Within DFT-PBEsol, rhombohedral Ag3AsSe3 (space group R3c) (-1.5% (0001) biaxial strain) is found to have a hole mass (harmonic mean over directions) of 0.347 m_e, an energy relative to the unstrained cell of 1.216 meV/atom and a mean in-plane stress, positive in tension of -0.467 GPa.

monoclinic MgCd3Zn2Te6 (space group Cm) was studied in DFT-r2SCAN, where its hole mass (harmonic mean over directions) equals 0.312 m_e.

tetragonal Ba3GeS4 (space group P4/mmm) was studied in BEEF-vdW, where its hole mass (harmonic mean over directions) equals 0.446 m_e.

Within PBEsol+D3(BJ), monoclinic C7H7NO2S4 (space group P21/c) (remark: doubtful) is found to have a hole mass (harmonic mean over directions) of 4.622 m_e.

Within DFT-PBEsol, GeSi2O6 (space group C222) (-1.6% biaxial strain in the (001) plane) (remark: doubtful) is found to have a hole mass (harmonic mean over directions) of 2.443 m_e.

hcp Ar (space group P63/mmc) (at 1 GPa) was studied in DFT (LDA), where its hole mass (harmonic mean over directions) equals 1.722 m_e.

Within DFT-r2SCAN, InHOSe (space group P21/m) (remark: doubtful) is found to have a hole mass (harmonic mean over directions) of 0.468 m_e.

Within SCAN+rVV10, tetragonal TiGeO4 (space group I41/amd) (remark: doubtful) is found to have a hole mass (harmonic mean over directions) of 1.376 m_e.

C6H4BCl3N2Se (space group C2/m) (at 1.5 GPa) was studied in TASK (remark: doubtful), where its hole mass (harmonic mean over directions) equals 2.211 m_e.

cubic Sr3GeO5 (space group P-43m) was studied in DFT-r2SCAN (remark: doubtful), where its hole mass (harmonic mean over directions) equals 1.518 m_e.

rhombohedral CaPbF6 (space group R-3) was studied in DFT-PBEsol (remark: doubtful), where its hole mass (harmonic mean over directions) equals 8.411 m_e.

tetragonal CaTiO3 (under uniaxial strain of -2.25% in the [001] direction) was studied in SCAN, where its hole mass (harmonic mean over directions) equals 1.883 m_e, its energy relative to the unstrained cell equals 6.857 meV/atom and its uniaxial stress, positive in tension equals -8.192 GPa.

Within vdW-DF-cx, rhombohedral ZnSe (space group R-3m) (remark: doubtful) is found to have a hole mass (harmonic mean over directions) of 0.509 m_e. In experiments on ZnSe (zincblende, F-43m), the hole mass is 0.6 m_e (300 K).

Within DFT-r2SCAN, orthorhombic Cu2CdGeS2Te2 (space group Fmm2) (remark: doubtful: the gap is so narrow that the bands may be inverted) is found to have a hole mass (harmonic mean over directions) of 0.210 m_e.

Within r2SCAN+D3(BJ), LiLa2NbO6 (space group P21/c) (remark: doubtful) is found to have a hole mass (harmonic mean over directions) of 2.403 m_e.

monoclinic As2SO2 (space group C2) (+3% (001) biaxial strain) was studied in GLLB-SC, where its hole mass (harmonic mean over directions) equals 1.325 m_e.